Task: estimate the a mean-field microkinetic model on optB88-vdW//rev-vdW-DF2 (worse than guessing on published processes) result for thermal ALD of Rh on Rh(111) from Rh(acac)(cod), then O3, then H2 (doses: 10 Pa for 2 s then 100 Pa for 10 s then 100 Pa for 10 s, with 5 s purges, acac: acetylacetonate, cod: 1,5-cyclooctadiene) (remark: this model missed its lab check; the model has no sink for the precursor's carbon, so any that stays limits growth).
Answer: lowest temperature of the ALD window (scanned from 50 to 400 °C) 125 °C

Q: What does a mean-field microkinetic model on rev-vdW-DF2 (worse than guessing on published processes) give for thermal ALD cycle Ru(EtCp)2/purge/O2/purge for Ru growth on Ru(10-15) (doses: 10 Pa for 2 s then 100 Pa for 10 s, with 5 s purges) (remark: this model missed its lab check; every site acts as a step edge in the model; the precursor already loosens a ligand as it lands; the model has no sink for the precursor's carbon, so any that stays limits growth; saturation is unsure, as dense layers rebuild the surface; the precursor may go on decomposing, so the real window may end far lower; the film may be impure)?
A: The lowest temperature of the ALD window (scanned from 50 to 400 °C) is 175 °C.

Q: What does a mean-field microkinetic model on rev-vdW-DF2 (worse than guessing on published processes) give for the Ir(C2H4)2Cp/O3 thermal ALD process for Ir on Ir(111) (doses: 10 Pa for 2 s then 100 Pa for 10 s, with 5 s purges) (remark: this model missed its lab check; the model has no sink for the precursor's carbon, so any that stays limits growth; saturation is unsure, as dense layers rebuild the surface; rests on which adsorbates are assumed to crowd each other; the precursor may go on decomposing, so the real window may end far lower; the film may be impure)?
A: The lowest temperature of the ALD window (scanned from 50 to 400 °C) is 225 °C.